We ran r2SCAN+rVV10 on bcc Mo(110) on top of hexagonal Tc(10-10) and found that its work of separation is 5.43 J/m², its shortest distance across is 2.40 Å and its contact potential is 0.147 eV.

When P4/nmm Bi2OS2(001) on P4mm BaTiO3(100) is calculated with r2SCAN+rVV10 with HSE06 band edges, the valence offset (film less substrate) is 1.87 eV and the conduction offset (film less substrate) is -0.478 eV.